Calculated properties

The (111) surface of La3Mg in Pm-3m (14.5 Å film) was studied in DFT (PBEsol), where its mean distance to the closest neighbouring atom equals 3.462 angstrom, its film thickness measured between the outermost atomic centers equals 11.58 angstrom and its minimum interatomic distance equals 3.435 angstrom.
Within DFT (PBEsol), ordered Ge0.5Si0.5O2 (010) in Pmn21 (17.3 Å film) is found to have a mean distance to the closest neighbouring atom of 1.802 angstrom, a film thickness measured between the outermost atomic centers of 17.04 angstrom and a minimum interatomic distance of 1.768 angstrom.